Computed values

crystal & space group & functional & result \\
\hline
GeO₈Si₂Zr & P3m1 & PBEsol & ρ 2.291 g/cm³; mean nearest-neighbour distance 1.661 Å; unit cell dimension a 5.576 Å; c-axis lattice parameter 9.365 Å; mean distance between the zirconium site and the 4 closest atoms 1.924 Å \\
As₂Cl₁₂Cs₄Mg & R-3m & LDA & electron effective mass m* 0.53 m_e \\